{"formula": "Th diffusion in bulk Ir", "xc": "RPBE+D4", "remark": "the same calculation in r2SCAN missed its lab check", "migration barrier of the Th_Ir–V_Ir complex [eV]": 2.75}